PBEsol ΔSCF on r2SCAN+rVV10 geometries predicts that a Cl atom (bonded to Nb) of intact adsorbed NbCl5 on bare Ir(111) (coverage 0.98 per nm²) (remark: not checked against measurements; a charge-transfer final state, so the main line may lie higher) has a core-level Cl 2p3/2 binding-energy shift (relative to Cl bonded to Nb in gaseous NbCl5, a mean over 5 such atoms, after adding the adsorbate-free surface's work function) of -2.42 eV.
r2SCAN ΔSCF on HSE06 geometries predicts that a Si atom (bonded to 3 Si at 2.32 to 2.36 Å and 1 Ge at 2.40 Å; 3.9 Å from the defect's centre; 6.3 Å into the Si0.75Ge0.25 from the interface) at a Ge vacancy (charge 0; 6.3 Å into the Si0.75Ge0.25 from the interface) in a stack of SiO₂/Si₀.₇₅Ge₀.₂₅(001) system with the in-plane lattice parameter fixed to that of Si (remark: atoms' shifts narrowly missed their lab check; one small model of the interface; the alloy is an ordered stand-in; the frozen core made Si's shifts 12% too large in test molecules) has a core-level Si 2p binding-energy shift (relative to the same atom without the defect) of -0.25 eV.